{"compound": "Y8Si5C", "space_group": "I-4", "method": "PET-OMat-S (machine-learned potential)", "average volume per atom [Å³/atom]": 23.2}
{"compound": "B2 CoAl", "space_group": "Pm-3m", "system": "+3.6% shear strain between [110] and [001]", "method": "DFT (PBEsol)", "lowest optical-branch frequency at the BZ center (negative for an imaginary mode) [1/cm]": 314.5}
{"compound": "IrGe2", "space_group": "No. 140", "method": "HSE06 hybrid DFT", "bulk modulus K [GPa]": 183}
{"compound": "ZnSiPAs", "space_group": "No. 24", "method": "r²SCAN-L", "average volume per atom [Å³/atom]": 20.2}
{"compound": "ordered Ta0.25Nb1.75Pt", "space_group": "No. 107", "method": "r²SCAN+SOC", "DOS within ~0.4 eV of EF [states/eV per atom]": 0.785, "energy of mixing ΔE_mix (reference states: Nb2Pt and Ta2Pt, both in space group P4/nmm) [meV atom⁻¹]": 5.503}
{"compound": "CdSc2O4", "space_group": "No. 111", "method": "TASK", "hole eff. mass (directional harmonic avg.) [m_e]": 1.956}
{"compound": "Ca2OTe", "space_group": "No. 122", "system": "lattice fixed to that of Cd2OTe", "method": "DFT (PBEsol)", "remark": "without LO-TO splitting", "highest phonon wavenumber at q = 0 (without LO–TO splitting) [1/cm]": 512}
{"compound": "Sc2CoAg", "space_group": "P4/mmm", "system": "at 6 GPa", "method": "r2SCAN meta-GGA", "DOS within ~0.2 eV of EF [states/eV per atom]": 0.553, "mean carrier speed at the Fermi energy [10⁵ m/s]": 4.985, "spin polarization near the Fermi level [%]": 23.32, "largest atomic spin magnetic moment [μB]": 1.257}
{"compound": "ScIrPtSn", "space_group": "No. 119", "method": "DFT (PBEsol)", "enthalpy of formation [eV atom⁻¹]": -0.80}
{"compound": "TiAu4", "space_group": "I4/m", "method": "EAM (force field)", "average volume per atom [Å³/atom]": 17.4}
{"compound": "ordered In0.25Ga0.75N", "space_group": "No. 38", "system": "-2% biaxial strain parallel to (001)", "method": "PET-OMAD-S (machine-learned potential)", "average volume per atom [Å³/atom]": 12.2}
{"compound": "CuCN", "space_group": "No. 160", "system": "lattice fixed to that of AgCN", "method": "HSE06+D3", "remark": "without LO-TO splitting", "highest phonon wavenumber at q = 0 (without LO–TO splitting) [1/cm]": 2177}
{"compound": "Cd2OTe", "space_group": "No. 122", "system": "+1.5% biaxial strain parallel to (001)", "method": "DFT (PBEsol)", "lowest optical-branch frequency at the BZ center (negative for an imaginary mode) [1/cm]": 40.50}
{"compound": "AlBP2", "space_group": "No. 115", "method": "r²SCAN0", "average volume per atom [Å³/atom]": 15.6}
{"compound": "CdPb3Te4", "space_group": "Pmm2", "method": "r2SCAN meta-GGA", "enthalpy of formation [eV atom⁻¹]": -0.47}
{"compound": "Ba2CrNbS4O2", "space_group": "No. 139", "method": "HSE06 hybrid DFT", "remark": "not the ground state", "enthalpy of formation [eV atom⁻¹]": -1.91}